Calculated properties

Calculations on ordered Hg0.25Mg0.75S0.5Se0.5 (Cmm2, #35) with DFT (PBEsol) yield an electron effective mass of 0.16 m_e.
With r²SCAN+D3(BJ), we obtain for Hf2ZrS3Se3 (P3m1, #156) (ε_biax = -1.5% in the (0001) plane) (remark: doubtful: the gap is so narrow that the bands may be inverted) an electron effective mass of 0.43 m_e.
With DFT-LDA, we obtain for WMoSTe3 (P3m1) (remark: doubtful) an electron effective mass of 0.58 m_e.
Calculations on Na2KInF6 (Fm-3m, #225) with r2SCAN meta-GGA yield an electron effective mass of 0.61 m_e.
With GFN1-xTB (tight binding), we obtain for MoWS4 (P-6m2) (+1.6% biaxial strain in the (0001) plane) (remark: doubtful: it relaxed to a cell whose proportions differ from the given one's by over 8%) an electron effective mass of 0.80 m_e.
Calculations on WO3 (Pm-3m, #221) (+1.5% biaxial strain parallel to (110), zero out-of-plane strain) with DFT (PBEsol) (remark: doubtful) yield an electron effective mass of 0.23 m_e. Experiment gives unstrained WO3 (P21/c) an electron mass of 0.9 m_e (298 K, approximate value).
With DFT (PBE), we obtain for Ge2COS (Cc, #9) (ε_biax = +1.5% in the (001) plane) an electron effective mass of 0.37 m_e.
With rev-vdW-DF2, we obtain for Sc2O2Se (I4/mmm) (at 5 GPa) an electron effective mass of 3.39 m_e.